Simulation summary

InGaZnO4 in the amorphous phase, O atom (bonded to 1 In, 1 Ga and 1 Zn; 3.72 Å from the defect) at an O vacancy holding two H (charge 0; as two H on metals; the missing O was bonded to 2 In, 1 Ga and 1 Zn; nearest metals Ga at 2.1 Å, In at 2.2 Å, Zn at 2.3 Å, In at 2.5 Å and Zn at 3.2 Å) by r2SCAN (remark: such values missed their lab check; a learned potential made the glass) -> quadrupole coupling C_Q of ¹⁷O 5.20 MHz, field-gradient asymmetry η 0.29